First-principles data

According to PBE+D3, a sheet of Sb4Se3Te3 (C2/m) (2 layers) has an electron effective mass of 0.10 electron masses.
At the MACE-MPA-0 (machine-learned potential) level, GeSi2O6 (C222) shows a volume of 14.8 Å³ per atom.
At the revPBE level, a film with its surfaces parallel to the (111) planes of Ag3Au (thickness ≈ 9 Å) (remark: doubtful) shows a density of states within about 0.2 eV of the Fermi level of 0.197 states/eV per atom.
At the DFT (PBE) level, NaCd2Ga (F-43m) shows a volume of 22.4 Å³ per atom.
At the r2SCAN meta-GGA level, ZnCd2Se2Te (P3m1) shows a volume of 28.8 Å³ per atom.
According to HSE06 hybrid DFT, an Ag-on-Si substitution in GeSiO4 (C2221) (1 out of 4) (remark: doubtful) has a theoretical widest gap near the Fermi level of 2.265 eV.
According to optB88-vdW, ZrSeTe (P3m1) has a density of states within about 0.2 eV of the Fermi level of 0.246 states/eV per atom and a mean Fermi velocity of 4.169 10⁵ m/s.
At the DFT (PBEsol) level, the (001) surface of Co3Se4 (C2/m) (15.8 Å film) shows a work function of 5.07 eV.